First-principles data

At the GFN1-xTB (tight binding) level, Ga8N7As [F-43m] shows a volume of 14.1 Å^3/atom.

At the PBE level, monoclinic AlNbO4 [C2/m] (+1% uniaxial strain along [100], other dimensions held) (remark: doubtful) shows a hole conductivity effective mass (directional harmonic mean) of 3.124 m_e.

According to PBE, ordered Cd0.5Hg0.5S0.5Te0.5 [P2] ((100) plane strained biaxially by +3%, remaining dimensions unchanged) has an effective mass of electrons of 0.20 m_e.

According to PBE, TiSi2O6 [C2] has a density of 2.399 g/cc, a nearest-neighbor distance averaged over all atoms of 1.653 Å, a unit cell dimension a of 9.481 Å, a b-axis length of 5.058 Å, a c lattice constant of 5.776 Å and a conventional unit cell angle β of 91.19 °.

At the SevenNet-0 (machine-learned potential) level, ordered CdS0.25Se0.25Te0.5 [C2/m] shows a min. optical phonon freq. at Γ (imag. as negative) of -47.48 1/cm.

According to PBE+rVV10L, a 2D slab of Y2Te2S (keeping the Bi2Te2S lattice) has a conduction band minimum below the vacuum level of 4.93 eV.

At the GW (G₀W₀@PBE) level, MgZnF4 [Cmmm] shows a calculated minimum direct energy gap of 8.850 eV.

At the vdW-DF-cx level, InCsClBr [P4mm] shows a calculated E_gap of 2.68 eV.